DFT results

r²SCAN run on orthorhombic Ca3 In1 Pt2 [Immm] finished: EFG V_zz (In) = 0.91 ×10²¹ V/m², indium electric field gradient (EFG) asymmetry parameter = 0.42, size of the In NMR quadrupolar coupling C_Q = 17.0 MHz, highest nuclear quadrupole resonance frequency of indium = 2.80 MHz